[SCAN] Mo2NaO4 [Fd-3m, No. 227] (remark: not the ground state): magnetic moment = 0.71 μB/atom
[HSE06@PBE] InGaBi2S6 [P-6m2, No. 187]: calculated band gap = 0.92 eV
[DFT (PBEsol)] Zn2SSe [Cm, No. 8], sheared by +3.6% between the [001] and [010] axes: hole mass (harmonic mean over directions) = 0.353 m_e, energy relative to the unstrained cell = 2.496 meV/atom, shear stress = 1.069 GPa
[SevenNet-l3i5+D3(BJ) (machine-learned potential)] YLiH2F2 [R3m]: formation energy = -1.95 eV/atom
[DFT (PBE)] SnZnAg2H8 [P3m1, No. 156]: volume = 15.4 Å³/atom
[r2SCAN meta-GGA] W3CsCl9 [P-3, No. 147], (0001) plane strained biaxially by -1.6%: volume = 27.0 Å³/atom
[HSE03] CdI2 [R-3m]: calculated band gap = 2.76 eV [expt.: CdI2 (phase not stated): band gap = 3.1 eV (bulk)]
[SevenNet-l3i5+D3(BJ) (machine-learned potential)] TiMg2SiO6 [R3, No. 146] (remark: without LO-TO splitting): highest zone-center phonon = 725 cm-1
[GFN1-xTB (tight binding)] Ga2In5P4As3 [R3m, No. 160]: volume = 25.5 Å³/atom
[DFT (PBEsol)] Cd4SSe2Te [P3m1], P3m1 order with 10% unlike pairs: energy relative to the P3m1 order with 40% unlike pairs = -0.656 meV/atom
[LDA+U] sodium chromite [C2/m, No. 12], lattice fixed to that of CuCrO2: magnetic moment = 0.00 μB/atom
[DFT (PBEsol)] Cu5In3O4 [Pm, No. 6], at p = 2 GPa: longest distance from O to its first shell of neighbours = 1.934 Å, change in volume = -4.695 %
[r2SCAN meta-GGA] SnGeO2, atomically thin sheet, ε_xx = +2.4%, other strain components zero, x ∥ shortest lattice vector: calculated smallest direct gap = 3.505 eV
[DFT (PBE)] TaNbB2 [P4/mmm, No. 123], lattice fixed to that of NbTaC2: density of states within about 0.2 eV of the Fermi level = 0.192 states/eV per atom, mean Fermi velocity = 5.812 10⁵ m/s, shear modulus (Hill average) = 199.9 GPa, Young's modulus (Hill average) = 501.1 GPa, elastic constant C11 = 583.7 GPa, elastic constant C12 = 299.0 GPa
[rev-vdW-DF2] Ge4SSe3 [Pm, No. 6], (001) plane strained biaxially by -1%: volume = 22.4 Å³/atom
[PBE+D3(BJ)] Mo3TaS6Se2 [Imm2, No. 44], uniaxial strain ε = -2% along [100]: lattice constant a = 3.161 Å, lattice constant b = 24.32 Å, lattice constant c = 5.606 Å, density = 6.312 g/cm³, mean distance to the nearest neighbour = 2.424 Å, shortest distance from S to its first shell of neighbours = 2.390 Å
[PET-OMAD-S (machine-learned potential)] Al2YBN4 [Pm, No. 6]: formation energy = -1.07 eV/atom
[HSE06 hybrid DFT] TiSSe, atomically thin sheet, lattice fixed to that of SnSSe: calculated smallest direct gap = 1.046 eV
[r2SCAN meta-GGA] Al8YRb [C2/m, No. 12], lattice fixed to that of KYAl8: density of states within about 0.2 eV of the Fermi level = 0.226 states/eV per atom
[DFT-LDA] SbIn2Bi3 [P-6m2] (remark: doubtful): density of states within about 0.2 eV of the Fermi level = 0.611 states/eV per atom
[SevenNet-0 (machine-learned potential)] In2GeSiO7 [Cm, No. 8], (100) plane strained biaxially by +0.8%: energy relative to the unstrained cell = 0.945 meV/atom, mean in-plane stress, positive in tension = 1.458 GPa
[DFT-LDA] InLiPBr [R3m, No. 160] (remark: doubtful: it includes the strain energy of another functional's geometry): formation energy = -0.79 eV/atom
[HSE06@PBE] alumina [R3m, No. 160]: calculated smallest direct gap = 5.999 eV [expt.: Al2O3 (α, R-3c): band gap = 8.8 eV (300 K)]
[PET-OMat-S (machine-learned potential)] CuCoPtNi [Pmmm], -1.5% biaxial strain in the (100) plane: volume = 12.3 Å³/atom